DFT results

## TaS (tantalum monosulfide) (space group P-6m2), (11-20) face, 8.2-Å-thick slab
PET-OMAD-S (machine-learned potential) results
surface energy per unit area: 1.3 J/m²

## As2Se3V3 (space group P-62m)
DFT-PBEsol results
remark: not the ground state
mean density of states in a window of roughly ±0.4 eV centred on E_F: 0.779 states/eV per atom
spin polarization around the Fermi energy: 34.84 %
largest single-site spin moment (m_max): 0.932 μB

## zincblende gallium mononitride (space group F-43m), (110) face, 6.4-Å-thick slab
DFT-PBE results
electron affinity: 4.1 eV
experimental value: GaN (wurtzite, P63mc): electron affinity = 4.2 eV

## AsNi2P (space group C2/m), (010) face, 8.7-Å-thick slab
DFT-r2SCAN results
remark: doubtful: it includes the strain energy of another functional's geometry
surface energy per unit area: 1.0 J/m²

## orthorhombic MgSiN2 (space group Pna21), (100) surface, 13.2 Å film
DFT-PBE results
IP: 4.8 eV

## CuScTe2 (space group P3m1), (11-20) face, 8.5-Å-thick slab
MACE-MPA-0 (machine-learned potential) results
surface energy per unit area: 0.4 J/m²

## CdHgS2 (space group P3m1), point defect P_S (next to 1 Cd and 3 Hg), substituted fraction x = 1/18
B3LYP results
total magnetic moment per cell: 1 μB
largest single-site spin moment (m_max): 0.122 μB

## Pt2S2Se4Ti (space group P3m1), neutral point defect Se_Pt (next to 3 S and 3 Se), 36-atom supercell, elemental reference states
PBE+D3(BJ) results
ΔE_f: 1.8 eV